Computed values

wurtzite beryllium oxide, under uniaxial strain of -0.8% in the [0001] direction
functional: PBEsol
elastic strain energy: 0.680 meV/atom
stress along the uniaxial loading direction (positive for tension): -3.594 GPa

CuPt-ordered GaAlAs2 (R3m), +1.5% uniaxial strain along [1-100]
functional: PET-OMat-S (machine-learned potential)
elastic strain energy: 1.729 meV/atom
stress along the uniaxial loading direction (positive for tension): 1.550 GPa

GeSi3O8 (C2), +1.6% biaxial strain in the (001) plane
functional: MACE-MPA-0 (machine-learned potential)
elastic strain energy: 1.424 meV/atom
avg. in-plane stress (+ = tension): 0.889 GPa

GeSi2O6 (C222), -1.6% uniaxial strain along [100]
functional: rigid-ion Morse (force field)
elastic strain energy: 1.428 meV/atom
stress along the uniaxial loading direction (positive for tension): -1.903 GPa